DFT results

GGA-PBEsol run on tetragonal titanium aluminide (P4/mmm, #123), L10 structure, in biaxial tension in (110), equal strains in the plane, free along its normal (remark: not checked against measurements; in r2SCAN an instability sets in before the peak) finished: ideal biaxial strength (first maximum of the true stress) = 22.4 GPa, engineering strain at the ideal biaxial strength = 22 %